Computed values

With r²SCAN+rVV10, we obtain for BaZnAlI7 [P1] a formation energy of -1.1 eV atom⁻¹.